PBEsol on rescaled r2SCAN geometries gives a suspended 2.14 nm diameter [100]-oriented nanowire of AlNi in Pm-3m (88 atoms per repeat, as Al44Ni44) a density of states at the Fermi level of 0.469 states/(eV atom).

LDA on PBEsol geometries gives a random distribution of Mo on the Al sublattice of AlRu in Pm-3m (11.8 per 100 lattice sites, or 24% of the Al sites) a density of states at the Fermi level of 0.39 states/(eV atom).